tetragonal MoRh (P4/mmm, no. 123) was studied in PBEsol, where its density of electronic states g(E) within roughly 0.4 eV on either side of the Fermi level equals 0.618 states/eV per atom.